{"formula": "cubic intermetallic LiMg₂Ga", "sg": "Fm3̄m", "case": "r2SCAN structure", "xc": "HSE", "ballistic conductance per unit area across the (001) plane [×10¹⁵ S/m²]": 0.305, "ballistic conductance per unit area across the (110) plane [×10¹⁵ S/m²]": 0.305, "ballistic conductance per unit area across the (111) plane [×10¹⁵ S/m²]": 0.303}
{"formula": "trigonal La₂PI₂", "sg": "P3̄m1", "case": "r2SCAN structure", "xc": "LAK", "remark": "without dispersion, so weakly bound layers or chains may lie too far apart", "ballistic conductance per unit area across the (0001) plane [×10¹⁵ S/m²]": 0.0288, "ballistic conductance per unit area across the (101̄0) plane [×10¹⁵ S/m²]": 0.248, "ballistic conductance per unit area across the (112̄0) plane [×10¹⁵ S/m²]": 0.252, "ballistic conductance per unit area across the (101̄1) plane [×10¹⁵ S/m²]": 0.236}
{"formula": "tetragonal lanthanum silver silicide (LaAg₂Si₂)", "sg": "I4/mmm", "case": "r2SCAN structure", "xc": "HSE", "ballistic conductance per unit area across the (001) plane [×10¹⁵ S/m²]": 0.347, "ballistic conductance per unit area across the (100) plane [×10¹⁵ S/m²]": 0.353, "ballistic conductance per unit area across the (110) plane [×10¹⁵ S/m²]": 0.341, "ballistic conductance per unit area across the (101) plane [×10¹⁵ S/m²]": 0.359, "ballistic conductance per unit area across the (111) plane [×10¹⁵ S/m²]": 0.350}
{"formula": "LuPtAl", "sg": "Pnma", "case": "r2SCAN structure, axes b < a < c", "xc": "r²SCAN", "ballistic conductance per unit area across the (001) plane [×10¹⁵ S/m²]": 0.311, "ballistic conductance per unit area across the (100) plane [×10¹⁵ S/m²]": 0.415, "ballistic conductance per unit area across the (010) plane [×10¹⁵ S/m²]": 0.437, "ballistic conductance per unit area across the (110) plane [×10¹⁵ S/m²]": 0.448, "ballistic conductance per unit area across the (101) plane [×10¹⁵ S/m²]": 0.406, "ballistic conductance per unit area across the (011) plane [×10¹⁵ S/m²]": 0.418}